Task: estimate the LDA result for O-deficient, Y-doped monoclinic Hf0.5Zr0.5O2 (P21/c), 6.25% of cation sites holding Y and 1.56% of O sites empty for charge neutrality (in-plane cell vectors of the polar phase's (001) plane scaled by 0% biaxial strain, own orientation of lowest energy, one special quasi-random Hf15Zr15Y2O63 cell) (remark: not checked against measurements).
Answer: ΔE relative to the polar Pca2_1 film -24.8 meV per formula unit

Task: estimate the optB88-vdW//r2SCAN+rVV10 result for HfI4 adsorbed on NH2/NH-terminated amorphous Si3N4 (4.3 NH2/nm², 4.3 NH/nm²) (1.16 nm² periodic slab model) (remark: not checked against measurements; includes a surface proton's move; one patch of a glass that a learned potential made; the slab has a lower form).
Answer: ΔE_ads for the molecularly adsorbed state (negative = stable) -2.28 eV

Q: What does HISS give for Ir on the Si site in alpha-quartz SiO2 (P3_221, trigonal) (net spin moment: 1 μB for charge +2, 0 μB for charge +1) (remark: such values missed their lab check)?
A: The E_rel (q = +2, from the q = +1 geometry) is 1.14 eV, the Huang–Rhys factor S for relaxation in charge state +2 from the geometry of charge state +1 is 42, the ħΩ (charge +2, +2/+1 configuration coordinate) is 20 meV, the E_rel (q = +1, from the q = +2 geometry) is 1.27 eV, the Huang–Rhys factor S for relaxation in charge state +1 from the geometry of charge state +2 is 39 and the ħΩ (charge +1, +2/+1 configuration coordinate) is 26 meV.

Q: What does rev-vdW-DF2//r2SCAN+rVV10 give for the etch step *TiCl + *Cl → TiCl2(g) (the Ti is an adatom, and takes Cl from the terrace) on Ti(0001) with 0.8 Cl per nm² on its terrace (1.19 nm² cell) (remark: not checked against measurements; its electronic state is in doubt; r2SCAN+rVV10's magnetism here may be an artefact; the open-shell product is less sure; the saddle may be that of another motion)?
A: The overall barrier including desorption (largest rise from any state to a later one) is 4.91 eV.

Task: estimate the TASK result for N on O's site near the interface of amorphous HfO2 on amorphous InGaZn4O7 (2.7 Å into the amorphous InGaZn4O7 from interface 1) (remark: one site in one model; the same calculation in HSE06 missed its lab check).
Answer: trap energy ET − EV for the 0/-1 transition, with respect to the a-InGaZn4O7 valence band 1.13 eV

Q: What does GGA-PBEsol give for the L12 Al3Sc(111) / 4 atomic planes of rock-salt TiN(001) / L12 Al3Sc(111) junction (stack read upward, surface meshes matched 3:10:3 by count, imposed strain up to 2.3%, close-packed rows and the two electrodes each aligned) (remark: the same calculation in r2SCAN missed its lab check; an idealized interface)?
A: The work of adhesion between the TiN and the upper Al3Sc is 1.47 J/m².

Task: estimate the rev-vdW-DF2 result for atomic H on CN-precovered Mo(110) (4.6 CN/nm²) (periodic surface cell of 1.75 square nanometres) (remark: this method missed its lab check on clean surfaces; the clean surface's cell may differ in width).
Answer: adsorption energy relative to that on the clean surface (positive = destabilized) 0.18 eV

Q: What does HSE06 (partly with r2SCAN force constants) + T-matrix and Boltzmann transport give for an interstitial Fe atom in monoclinic Ga2O3 (charge state +1, 3 unpaired electrons, free-carrier scattering neglected, defect concentration 1 × 10²⁰ cm⁻³) (remark: the same calculation in r2SCAN missed its lab check on dopants that give free carriers; the defect's scattering is probably a little low; leaves out scattering by the defect's spin or reorientation; rough, as an atom is too loosely held to be harmonic)?
A: The average phonon-defect relaxation rate 1/τ at 1.5 THz, force-constant change only is 2.7 ns⁻¹, the average phonon-defect relaxation rate 1/τ at 2 THz, force-constant change only is 24 ns⁻¹, the average phonon-defect relaxation rate 1/τ at 3 THz, force-constant change only is 93 ns⁻¹, the average phonon-defect relaxation rate 1/τ at 4 THz, force-constant change only is 93 ns⁻¹ and the average phonon-defect relaxation rate 1/τ at 6 THz, force-constant change only is 100 ns⁻¹.

Task: estimate the LDA result for Ca and Ti co-doped wurtzite AlN (8.33% and 8.33% of cation sites, respectively) (film orientation (0001), +2% biaxial strain, single quasi-random Al40Ca4Ti4N48 supercell, mono-domain) (remark: not checked against measurements).
Answer: piezoelectric constant e33 2.43 C/m2, piezoelectric constant e31 -0.55 C/m2, piezoelectric constant e15 -0.22 C/m2 and effective piezoelectric stress coefficient e31,f of a clamped film -1.82 C/m2

Q: What does HSE06 give for an N-Ga3 dangling bond near the polar GaN/Si3N4 interfaces (1.0 Å deep in GaN, interface 2, N-face (000-1) GaN/Si3N4) (remark: one site in one model; the defect moves or rebonds away from this site; this method failed its lab check on Si and SiC)?
A: The E(+1/-1) − EV, with EV of GaN is 1.37 eV, the E_CBM(GaN) − ε(+1/-1) is 1.84 eV, the trap energy ET − EV for the +1/-1 transition, with respect to the a-Si3N4 valence band is 1.09 eV and the depth of the (+1/-1) defect level below the conduction band edge of amorphous Si3N4 is 3.35 eV.

Task: estimate the ωB97M-V//ωB97X-D3(BJ) result for the InF3···CH3 pre-reaction complex for gas-phase abstraction leading to InF2 + CH3F (total electron spin 1/2) (remark: not checked against measurements).
Answer: enthalpy relative to the separated reactants at 298 K -51.1 kJ mol⁻¹

Q: What does LC-ωPBE-D3(BJ)/SMD//B3LYP-D4 give for the cleavage of the Si-N bond in Si(NH2)2F-NHSiH3 (a Si3N4 model cluster) by aqueous F⁻ (3 extra explicit H2O, [etchant] = 1 M, associative pathway) (remark: this method missed its lab check; the change with temperature is unreliable; ωB97M-V's Si-N barriers are far below those from measured etch rates)?
A: The log10(k_Eyring/s⁻¹) per bond at 80 °C with 1 mol/L etchant is 0.1.

Q: What does r2SCAN on r2SCAN+rVV10 geometries give for a surface O atom (bonded to H and Si, and to Zr of the adsorbate; level with the adsorbate-free surface's top heavy atom; one of 2 alike) beside intact adsorbed ZrCl4 on (2×1)-reconstructed Si(100) surface with one Si–OH and one Si–H per dimer, all Si–OH on the same side of the row (adsorbed at a surface density of 0.85 × 10¹⁴ per cm²)?
A: The Bader charge on O in the ground state is -1.50 e and the Bader charge of O with the core hole (hole charge included) is -0.92 e.

Task: estimate the r²SCAN result for Ti at the Σ7 (321)[-111] symmetric tilt grain boundary in fcc Cu (one solute atom per 0.96 nm²) (remark: only its sign was checked against measurements).
Answer: Rice-Wang change in work of separation per solute atom, solute left in its as-cleaved position (negative if embrittling) 0.72 eV and ΔW_sep (solute at its as-cleaved surface site) 0.12 J/m²

Q: What does LAK + Boltzmann transport with a constant mean free path give for monoclinic LaRuSi2 (P2_1/m, monoclinic) (r2SCAN-relaxed structure, b < a < c) (remark: the same calculation in r2SCAN missed its lab check)?
A: The apparent carrier concentration from the magnitude of the mean Hall coefficient at 295 K is 3.95 ×10²² cm⁻³ and the μH(295 K) per nm of mean free path is 0.756 cm2/V·s.

Q: What does r2SCAN+rVV10 give for a single Sn adatom on free-standing graphene with a divacancy whose reconstruction gives three five-membered and three seven-membered rings (at its final position after adsorption)?
A: The Bader effective charge of Sn, positive for electron loss is 0.86 e, the Hirshfeld-partitioned spin magnetization on Sn is 0.00 Bohr magnetons, the total spin moment M_tot is 0 Bohr magnetons and the shortest Sn–C distance d_min is 2.26 Å.

Task: estimate the PBE0-D3(BJ) on r2SCAN+rVV10 geometries result for the reaction Si-F + HBr → Si-Br + HF of one molecule with one Si-F bond in fluorosilicate glass (SiOF) with 7% F (modelled as Si36F8O68) (at one 1.58 Å bond picked for a low product, with the attacked Si bonded to 1 F and 3 O, and the leaving F to 1 Si) (remark: not checked against measurements; the glass is a bond-switching model).
Answer: E(pre-reaction complex) − E(empty glass) − E(free molecule) -0.44 eV

Q: What does ωB97M-V//r2SCAN+rVV10 give for the reaction O-H* + WF6 → O-WF5* + HF on amorphous Al2O3 with 7.2 OH/nm² (1.11 nm² periodic slab model) (remark: not checked against measurements; one patch of a glass that a learned potential made; other bonds change too; the slab has a lower form)?
A: The reaction energy from the separated reactants to the adsorbed products is -0.99 eV, the ΔE, separated reactants → separated products is -0.31 eV and the desorption energy E_des of the gas-phase product is 0.69 eV.

Task: estimate the HSE06 result for an interstitial Pd atom in zincblende Si0.5Ge0.5 (ordered alloy, lowest-energy configuration along the migration path) (remark: not checked against measurements).
Answer: principal value of the isotropic elastic dipole tensor, P, for q = 0 (positive = expansive) 5.3 eV

Q: What does LC-ωPBE-D3(BJ)/SMD//B3LYP-D4 with no outer waters give for the aqueous conversion of [Sn(C3H4N2)(H2O)3]²⁺ (distorted seesaw, singlet, ligand bound by 1 ring N, protonated at ring N) to [Sn(C3H4N2)(H2O)4]²⁺ (square pyramidal, singlet, ligand bound by 1 ring N, protonated at ring N) (balanced by liquid water; ligand, in any protonation state: imidazole) (remark: not checked against measurements)?
A: The standard free energy change ΔG° at 25 °C is 15.0 kJ mol⁻¹.

Q: What does LC-ωPBE give for a Si dangling bond (backed by three C) near the interface of SiO2 on the polar faces of 4H-SiC (model 3) (0.6 Å into the 4H-SiC from interface 1, the Si face, (0001), of 4H-SiC against SiO2, total charge 0, reaction: Si• + H2 → Si-H + H) (remark: one path at one site in one model; the released atom ends up bonded, not free; the same calculation in HSE06 missed its lab check)?
A: The ETS relative to neutral DB + H2(g) is 0.91 eV, the final-state energy relative to the isolated neutral dangling bond and gas-phase H2 is -1.83 eV and the reaction energy from isolated reactants to isolated products is 0.56 eV.

Q: What does r2SCAN + spin-orbit coupling + Boltzmann transport with a constant mean free path give for tetragonal KRh2P2 (I4/mmm, tetragonal) (r2SCAN-optimized geometry) (remark: the same calculation in r2SCAN missed its lab check; a component's sign depends on the scattering that is assumed; so anisotropic that a polycrystal's value can lie far from the mean; numerically unsure, as it hardly conducts in one direction)?
A: The ordinary Hall coefficient R0 at 295 K in a weak field parallel to a (negative for electron-like carriers) is -3.92 ×10⁻¹⁰ m³/C, the ordinary weak-field Hall coefficient at 295 K with the field along the c axis (negative for electron-like carriers) is -7.29 ×10⁻¹⁰ m³/C and the ordinary ⟨RH⟩ (295 K, B → 0, orientation average) is -5.04 ×10⁻¹⁰ m³/C.

Task: estimate the HISS result for a regular Si-Si bond with added O near the interface of Si4O5N2 on Si(001) (1.0 Å deep in Si, measured from interface 1) (remark: one site in one model; not checked against measurements).
Answer: oxygen binding energy (positive when bound, relative to the free atom) for a charge-conserving reaction at q = 0 7.46 eV, energy gained on binding a free oxygen atom when the Fermi level lies at the valence band maximum of silicon 7.46 eV, energy required to remove O as a free atom with EF at the center of the Si bandgap 7.46 eV and binding energy relative to an isolated O atom with the Fermi level at the Si conduction band minimum (positive = bound) 7.46 eV

Task: estimate the rev-vdW-DF2//r2SCAN+rVV10 result for the reaction CH3O3S* + H* → MeSO3H at a full inhibitor layer of methanesulfonic acid (bound by MeSO3H + OH* → CH3SO3* + H2O; 4.2 per nm²) on amorphous HfO2 with 6.7 OH/nm² (1.19 nm² periodic slab model) (remark: r2SCAN+rVV10 missed its lab check on layers' densities and losses; one patch of a glass that a learned potential made).
Answer: reaction energy with products at infinite separation 2.01 eV

Q: What does r²SCAN give for a Si vacancy with added 3 H near the interface of SiO2 on Si(001) (model 3) (3.4 Å deep in Si, measured from interface 1) (remark: one site in one model; the same calculation in HSE06 missed its lab check)?
A: The Et − Ev (0/-1), Si is 0.62 eV.

Q: What does RPBE//r2SCAN+rVV10 give for the reaction HF(g) → F(surface) + 1/2 H2(g) on initially bare Al(111), after adsorbing 21.8 F per nm² (0.83 nm² cell) (remark: r2SCAN+rVV10 missed its lab check; a rebuilt layer, which a real surface needn't reach)?
A: The mean ΔE_rxn from zero up to this coverage is -1.49 eV.

Q: What does RPBE//rev-vdW-DF2 give for an adlayer of SiF on Si-terminated tetragonal WSi2(112) (1.24 nm² cell) (remark: not checked against measurements; the surface itself rearranges; lies above a mixture of thinner and denser layers in rev-vdW-DF2)?
A: The mean energy of formation per adspecies at a surface density of 3.2 nm⁻², relative to HF(g), SiH4(g) and H2(g) is -0.94 eV.

Q: What does r²SCAN give for a Si dangling bond (backed by two N and one O) with As in place of the Si near the interface of SiO2 on Si3N4 (0.7 Å into the amorphous Si3N4 from interface 2) (remark: one site in one model; the same calculation in HSE06 missed its lab check)?
A: The trap energy ET − EV for the 0/-1 transition, with respect to the a-Si3N4 valence band is 1.82 eV.

Task: estimate the ωB97M-V/SMD//B3LYP-D4 result for the aqueous cleavage of the Si-P bond of SiH2(OH)-PH2 (a cluster model of phosphorus-doped silicon) by HF (3 extra explicit H2O, [etchant] = 1 M, associative pathway) (remark: this method missed its lab check; the change with temperature is unreliable).
Answer: maximum Gibbs energy rise from the reactants or any minimum to a later transition state at 80 °C 64.4 kJ mol⁻¹ and log10(k_Eyring/s⁻¹) per bond at 80 °C with 1 mol/L etchant 3.3

Task: estimate the transition-state theory on HSE06-D3(BJ)//r2SCAN+rVV10 result for the reaction O-H* + HfCp2Me2 → O-Hf(C5H5)2Me* + CH4 (HfCp2Me2 = bis(cyclopentadienyl)dimethylhafnium) on amorphous MoO3 surface bearing 4.1 OH groups per square nanometer, a model of the native oxide on Mo metal (in-plane cell area 1.46 nm², pressure of the gas 10 Pa) (remark: r2SCAN+rVV10 missed its lab check on sticking probabilities; an upper limit; from a constrained structure, not a true saddle; one patch of a glass that a learned potential made; with estimated vibrations).
Answer: log10 of the rate constant from the adsorbed state in s⁻¹ at 250 °C 4.3

Task: estimate the transition-state theory on rev-vdW-DF2//r2SCAN+rVV10 (no better than guessing on published processes) result for the initial uptake of MoO2Cl2 after the inhibitor (dimethylamino)trimethylsilane (100 Pa; a full layer wherever it stays) on TiN(111), with a full layer of NH in the places of the next N versus amorphous HfO2 with 6.7 OH per nm² (gas-phase precursor at a pressure of 10 Pa) (remark: this method missed its lab check on sticking probabilities; first steps on ideal surfaces, not a film's selectivity; one patch of a glass that a learned potential made; the limits are for a further step that takes 1 s or no time; this approach missed its lab check on selectivity).
Answer: lower limit of log10 of the uptake rate on NH-covered TiN over that on HfO2 (250 °C) -2.1 and upper limit of log10 of the uptake rate on NH-covered TiN over that on HfO2 (250 °C) 1.0

Task: estimate the r²SCAN result for substitutional Nb in cubic C (Fd-3m, cubic) (charge state -1, 2 unpaired electrons).
Answer: nearest-neighbor Nb–C distance (4 C atoms) 1.90 Å and harmonic niobium–carbon stretch constant for the 4 closest carbon atoms 29.5 eV/Å²